Computed values

Compound	Symmetry	Functional	Computed E_g [eV]
Y3S2	R-3c	r²SCAN	0.00
Y5NS5	C2/m, #12	HSE06	0.00
MnNb3P6O24	P1, #1	HSE06	2.99
Ni26Ce9P12	P-6m2, #187	HSE06	0.00